Compound; Symmetry; Case; Method; Remark; Relative energy vs. the C2/m ordering with 46% heteroatomic pairs [meV per atom]
InSc3N4; C2/m; ordered, space group C2/m, 42% unlike pairs; RPBE; doubtful: it includes the strain energy of another functional's geometry; -7.449
Hf4CN3; C2/m; ordered, space group C2/m, 38% unlike pairs; SCAN; doubtful: it includes the strain energy of another functional's geometry; 8.048